Computed values

TaNb2VC4 (space group Pmm2); DFT-HSE06; energy of formation -0.63 eV per atom
V2AgCuO6 (space group R3); DFT-PBEsol; energy of formation -1.70 eV per atom
Al3GaN3P (space group Cm); DFT-PBEsol; energy of formation -0.79 eV per atom
Pt4CoFeTa2 (space group Cmmm); DFT (LDA) (remark: doubtful: it includes the strain energy of another functional's geometry); energy of formation -0.55 eV per atom
In4Cd3ZnMg4 (space group P-43m); PET-OMAD-S (machine-learned potential); energy of formation -0.03 eV per atom
cubic perovskite CsMgCl3 (space group Pm-3m); DFT-r2SCAN; energy of formation -2.24 eV per atom
Al5NAs3Sb (space group Cm); SevenNet-l3i5 (machine-learned potential); energy of formation -0.41 eV per atom
Ni2ZnSb (space group Fm-3m); BEEF-vdW; energy of formation -0.12 eV per atom
Ni3IrLu2 (space group R-3m); r2SCAN+rVV10; energy of formation -0.62 eV per atom
Rb2TaSI5 (space group I4mm); rev-vdW-DF2; energy of formation -1.31 eV per atom
Fe3Ru3ZrHf2Si3 (space group Imm2); DFT-r2SCAN; energy of formation -0.53 eV per atom
Ru2MoWTa4 (space group Amm2); DFT-r2SCAN; energy of formation -0.37 eV per atom